When the (103) surface of Ag₃InAl₂Se₆ in I-4 is calculated with HSE06, as a correction to r2SCAN+rVV10, the ionisation energy calculated with HSE06 is 6.16 eV and the HSE06 electron affinity of the most stable surface is 4.25 eV.